Q: What does revPBE give for TiBr2 in Fm-3m (remark: doubtful: it includes the strain energy of another functional's geometry)?
A: The formation energy from the elements is -0.7 eV/atom.
As measured, TiBr2 (CdI2 type, P-3m1) has a formation enthalpy of -398 kJ/mol.

Task: estimate the PW91 result for zirconium(IV) silicate in P21 (remark: doubtful: it includes the strain energy of another functional's geometry).
Answer: formation energy from the elements -2.9 eV/atom
Experimentally, ZrSiO4 (zircon, I41/amd) has a formation enthalpy of -2031.5 kJ/mol, or -3.5092 eV/atom (298 K).

Task: estimate the r²SCAN result for In6PAs4Sb in Pm ((001)-plane biaxial strain: +2%).
Answer: longest As–X distance (X = first-shell neighbor) 2.732 angstrom and ε⊥ (normal to the (001) plane) -1.152 %

Q: What does GGA-PBE give for Co3LuP2 in P6/mmm?
A: The net spin moment is 0.0 μB per atom.

Q: What does SCAN give for ordered PdNiGe0.5Si1.5 in Pm ((001)-plane biaxial strain: +1%)?
A: The density of states within about 0.2 eV of the Fermi energy is 0.296 states/eV per atom.

Task: estimate the GGA-PBEsol result for Sn3Se2Te in I4/mmm (+2% biaxial strain in the (100) plane).
Answer: energy difference ΔE with respect to the unstrained lattice 5.834 meV/atom and mean in-plane stress (negative in compression) 1.669 GPa

Task: estimate the GGA-PBEsol result for Al2Cu2Ag2Au3 in P3m1 (under an applied pressure of 3 GPa).
Answer: lattice parameter along the a axis 4.357 angstrom, cell parameter along the c axis 8.151 angstrom, crystal density 12.24 g/cc, average nearest-neighbor distance 2.611 angstrom, min. Cu–1NN distance 2.520 angstrom and longest Cu–X distance (X = first-shell neighbor) 3.154 angstrom

Task: estimate the GGA-PBE result for Ti3Ge2Si in P63/mmc.
Answer: theoretical bandgap energy 0.0 eV

Task: estimate the GGA-PBE result for LiBaGaF6 in P-31c (+1% uniaxial strain along [0001]).
Answer: lattice parameter along the a axis 5.309 angstrom, cell parameter along the c axis 11.29 angstrom, crystal density 3.952 g/cc, average nearest-neighbor distance 2.027 angstrom, min. Ga–1NN distance 1.933 angstrom and longest Ga–X distance (X = first-shell neighbor) 1.933 angstrom

Q: What does r²SCAN give for a 2D sheet of Pt2TiS2Se4?
A: The lattice parameter along the a axis is 3.606 angstrom, the length of lattice vector b is 18.26 angstrom, the average nearest-neighbor distance is 2.441 angstrom, the out-of-plane distance between the outermost atoms is 3.137 angstrom, the min. Se–1NN distance is 2.471 angstrom and the longest Se–X distance (X = first-shell neighbor) is 2.656 angstrom.

Task: estimate the GFN1-xTB (tight binding) result for 27R-carborundum in R3m.
Answer: directionally averaged hole effective mass (harmonic mean) 1.049 m₀
When SiC (alpha, wurtzite, P63mc) is measured, the hole mass is 1 m_e (300 K).

Q: What does GGA-PBE give for PdCoSi4 in P4/mmm?
A: The density of states within about 0.2 eV of the Fermi energy is 0.223 states/eV per atom.

Task: estimate the GGA-PBEsol result for a sheet of Sn3Se4S2 (+1% uniaxial strain in its plane, at right angles to a shortest lattice vector).
Answer: EA 5.3 eV

Q: What does GGA-PBEsol give for InGa2BN4 in Pm?
A: The V/N is 11 Å^3/atom.

Task: estimate the SevenNet-0 (machine-learned potential) result for TaSiC2 in P3m1 (P3m1 order with 38% unlike pairs).
Answer: polycrystalline transverse sound velocity 2.995 km s⁻¹ and θD from elastic constants 435.2 K

Q: What does PBE+rVV10L give for zirconium orthogermanate in Pmma?
A: The electron effective mass m* is 0.41 m₀.

Task: estimate the PET-OMat-S (machine-learned potential) result for TiCoNi2Al2 in Amm2 (at 4 GPa).
Answer: V/N 12 Å^3/atom

Q: What does SevenNet-0 (machine-learned potential) give for Fe3Co3Pb2C2 in Pmmm (+1% biaxial strain in the (100) plane)?
A: The energy difference ΔE with respect to the unstrained lattice is 1.545 meV/atom and the mean in-plane stress (negative in compression) is 2.013 GPa.

Q: What does PET-OMat-S+D3(BJ) (machine-learned potential) give for TiPb9O11 in P4?
A: The V/N is 18 Å^3/atom.

Task: estimate the GGA-PBEsol result for LiNa2SbO4 in P-6m2 ((0001)-plane biaxial strain: -1%).
Answer: ε⊥ (normal to the (0001) plane) 0.855 %

Q: What does r²SCAN give for lanthanum scandium oxide in P3m1?
A: The elastic constant C44 is 63.12 GPa.

Task: estimate the DFT-LDA result for ζ′-SnAu5 (remark: doubtful: it includes the strain energy of another functional's geometry).
Answer: formation energy from the elements -0.1 eV/atom
In the lab, SnAu5 (R32) shows a formation enthalpy of -0.0601 eV/atom (ζ′, hcp).

Task: estimate the GGA-PBEsol result for AlYN2 in P-3m1.
Answer: crystal density 5.285 g/cc, average nearest-neighbor distance 2.228 angstrom, lattice parameter along the a axis 3.175 angstrom, cell parameter along the c axis 15.54 angstrom and average distance from the Al site to its 6 nearest neighbors 2.155 angstrom

Task: estimate the GGA-PBEsol result for Al6Cu2CoMn3 in P4/mmm (under an applied pressure of 10 GPa).
Answer: density of states within about 0.4 eV of the Fermi energy 0.498 states/eV per atom, spin polarization near the Fermi level -38.95 % and maximum atom-resolved spin moment 1.827 Bohr magnetons